rev-vdW-DF2 predicts that the band of the bend of OH bonded to Hf and Si (one mode per cell) at the reacting site before the step O-HfCl3* + MeNH2 → O-HfCl2(NHMe)* + HCl (earlier: HfCl4 binds at O-H and loses Cl as HCl) on α-cristobalite SiO2(101) with 4.9 single silanols per nm² (1.6 nm² cell) (remark: not checked against measurements) has an I_IR per cell (E ⊥ surface) of 110 km/mol.